DFT results

| formula | case | theory | remark | lattice thermal conductivity at 300 K (with only the defect's mass change) [W/(m K)] | lattice thermal conductivity at 300 K (with only the defect's force-constant change) [W/(m K)] |
|---|---|---|---|---|---|
| 3C-silicon carbide | point defect Ti_Si, neutral charge state, defect density 1×10²⁰ cm⁻³ | PBEsol (partly with r2SCAN force constants) + T-matrix and Boltzmann transport | the same calculation in r2SCAN missed its lab check; may not be converged in the phonon mesh; from a small supercell, whose images affect the defect strongly | 349 | 317 |